According to rSCAN, NbFeCoSi (niobium iron cobalt silicide) (No. 216) has a theoretical band gap of 0.00 eV.